Computed values

r2SCAN+U gives MnInO3 [P-1] an energy offset ΔE to the next same-spin valence band of 0.95 eV. r2SCAN+U gives monoclinic CuFeLaMgO6 [Pc, #7] an energy offset ΔE to the next same-spin valence band of 0.00 eV. r2SCAN meta-GGA gives rhombohedral BiCa3O14Ru4 [R-3m, #166] an energy offset ΔE to the next same-spin valence band of 0.09 eV. r2SCAN+U predicts that monoclinic F6MoTi [C2/m, #12] has an energy offset ΔE to the next same-spin valence band of 1.34 eV. r2SCAN+U+rVV10 gives triclinic (NH4)2Co(H2P2O7)2·2H2O [P-1, #2] an energy offset ΔE to the next same-spin valence band of 0.01 eV and an energy separation between the spin-up and spin-down valence-band maxima of 0.45 eV. r2SCAN meta-GGA predicts that monoclinic CdMnO8Pa2 [C2, #5] has an energy offset ΔE to the next same-spin valence band of 0.16 eV. r2SCAN+U gives monoclinic Co4MgO8 [C2/m, #12] an energy offset ΔE to the next same-spin valence band of 0.01 eV. r2SCAN+U gives triclinic Mo2NaO13P3 [P-1, #2] an energy offset ΔE to the next same-spin valence band of 0.10 eV. r2SCAN meta-GGA predicts that monoclinic Au3O6Po [C2/m, #12] has an energy offset ΔE to the next same-spin valence band of 0.98 eV. r2SCAN meta-GGA gives tetragonal AgCuO4P [I-4, #82] an energy offset ΔE to the next same-spin valence band of 0.00 eV. r2SCAN meta-GGA predicts that Cs2Cu3SnF12 [P21/c] has an energy offset ΔE to the next same-spin valence band of 0.04 eV. r2SCAN+U predicts that trigonal Fe2K3NaO8 [P-3m1, #164] has an energy offset ΔE to the next same-spin valence band of 0.00 eV. r2SCAN+rVV10 predicts that rhombohedral NaNp3Rb3S8 [R-3m, #166] has an energy offset ΔE to the next same-spin valence band of 0.03 eV. r2SCAN meta-GGA gives Ca4Ru2O9 [P21/c] an energy offset ΔE to the next same-spin valence band of 0.00 eV. r2SCAN+rVV10 predicts that monoclinic Cs3NpSc2Se6 [C2/m, #12] has an energy offset ΔE to the next same-spin valence band of 0.02 eV. r2SCAN meta-GGA predicts that monoclinic CrF8Rb2 [C2/m, #12] has an energy offset ΔE to the next same-spin valence band of 0.02 eV. r2SCAN+rVV10 predicts that tetragonal Al2BiTe4 [I4/m, #87] has an energy offset ΔE to the next same-spin valence band of 0.08 eV. r2SCAN+U+rVV10 gives trigonal Br6NaPuV [P-31c, #163] an energy offset ΔE to the next same-spin valence band of 0.00 eV and an energy separation between the spin-up and spin-down valence-band maxima of 1.68 eV. r2SCAN meta-GGA gives monoclinic O8P2RhSr [C2/m, #12] an energy offset ΔE to the next same-spin valence band of 0.17 eV. r2SCAN+U predicts that MnFeSi2O6 [C2/c] has an energy offset ΔE to the next same-spin valence band of 0.02 eV. r2SCAN+U predicts that monoclinic Cr3Na3O8V [C2, #5] has an energy offset ΔE to the next same-spin valence band of 0.33 eV. r2SCAN meta-GGA predicts that triclinic Ba2O6PuSc [P-1, #2] has an energy offset ΔE to the next same-spin valence band of 0.09 eV. r2SCAN+U predicts that monoclinic CrNO5Ta2 [C2/m, #12] has an energy offset ΔE to the next same-spin valence band of 0.24 eV. r2SCAN+U gives monoclinic Al3FeO8Sr2 [P21, #4] an energy offset ΔE to the next same-spin valence band of 0.03 eV.